DFT results

HISS run on Cl on O's site in amorphous InGaZnO4 (remark: a learned potential made the glass; not checked against measurements; a lower hop is often missed; one hop doesn't show how mobile it is) finished: standard deviation over sites of the lowest single-hop barrier (charge +1, Cl moves to another place) = 0.85 eV